Simulation summary

Compound; Symmetry; System; Functional; Remark; Q_eff (Al vacancy, ∥ c, 300 °C), formation plus migration [eV]; Apparent activation energy for diffusion parallel to c by the Al interstitial mechanism at 300 °C, formation and migration energies combined [eV]
Al₆Re intermetallic; Cmcm; Re excess of 0.2 at.%; RPBE + dilute-defect thermodynamics; the same calculation in r2SCAN missed its lab check on diffusion in compounds; 1.24; 2.00